Simulation summary

| Crystal | Space group | Case | Functional | Volume [Å³/atom] |
|---|---|---|---|---|
| ZnMgO2 | Pmn21 | under biaxial strain of +0.5% in the (001) plane | PBE+D3(BJ) | 12.7 |
| Ti3SrBa2O9 | P4mm | under biaxial strain of +1.5% in the (100) plane | DFT-PBEsol | 12.7 |